Computed values

We ran r²SCAN on r²SCAN+rVV10 geometries on a surface O atom (bonded to 2 Si, and to Mo of the adsorbate; 0.8 Å below the adsorbate-free surface's top heavy atom; one of 2 alike) beside reacted Mo(NMe2)4 (split into C6H18MoN3 (on O) and C2H6N (on Si)) on dried amorphous SiO2 surface with strained, exposed Si and a free OH density of 1.4 nm⁻² (coverage 0.69 × 10¹⁴ cm⁻²) (remark: one small patch, and a learned potential made the glass; the surface is metastable, as it has a lower form; other products may be lower; less sure, as electrons probably drifted into a level that the hole pulls down) and found that its Bader atomic charge q(O) in the core-hole final state, hole charge counted is -0.96 e.
We ran RPBE//rev-vdW-DF2 on the reaction CH3NCCH2* + O* → CH2CNCH2* + OH* on Cu(111) and found that its activation energy relative to the separately adsorbed reactants is 0.68 eV.